DFT results

## RuBe₃ [I4/mmm, #139]
r²SCAN results
calculated density: 5.69 g/cm3
energy above the convex hull of competing phases: 47 meV atom⁻¹
cohesive energy Ec: 4.78 eV atom⁻¹
density of states at the Fermi energy: 0.08 per eV per atom

## Zr₆N(112̄0) surface [P3̄m1, #164]
r²SCAN results
electron work function: 3.11 eV

## Mn4FeGe [P-6m2]
r²SCAN results
formation energy from the elements: 0.00 eV atom⁻¹

## SiAsS [P-1]
r²SCAN results
magnetization M: 0.00 μB/atom

## SnC2O4 [C2/c]
r2SCAN+rVV10 results
magnetization M: 0.00 μB/atom

## rutile tin(IV) oxide, gap: G0W0, wavelength: 589, thickness: 500
r2SCAN with independent particles and G0W0's gap, where absorption reaches 1 per μm results
remark: 0.78 eV above the gap
optical absorption edge taken at α = 1 μm⁻¹: 4.09 eV

## CuAl₅Se₈(100) surface [F4̄3m, #216]
r²SCAN results
surface energy per unit area: 0.37 J/m^2

## Bi₂₄ScGa₇O₄₈ [Cm, #8]
r2SCANh results
V/N: 15.7 A^3/atom